Simulation summary

According to r²SCAN, an In atom (bonded to 6 O; to 5 O without the defect; 3.40 Å from the defect) at an O vacancy (charge +2; the missing O was bonded to 2 In and 1 Zn; nearest metals Zn at 2.0 Å, In at 2.3 Å, In at 2.6 Å, Ga at 3.2 Å and Zn at 3.3 Å) in a-In–Ga–Zn–O with cation ratio In:Ga:Zn = 3:1:2 (remark: not checked against measurements; a learned potential made the glass; without the cell's charged background, about 0.2 eV higher per unit of positive charge; with the core hole its sign may differ) has an In 1s BE shift (initial state only) vs. mean In BE of the defect-free film of 0.20 eV and an initial-state chemical shift of the In 1s XPS binding energy from the same atom's defect-free value of 0.39 eV. At the HSE06 on r²SCAN geometries level, a Zn atom (bonded to 4 O at 1.92 to 2.00 Å) in a-InGaZnO$_4$ cooled at a rate of 270 × 10¹² K/s (defect-free, quenched sample 7) (remark: such values missed their lab check; a learned potential made the glass; the sign means little, as η is near 1) shows an electric quadrupole interaction constant C_Q(⁶⁷Zn) of -14.4 MHz.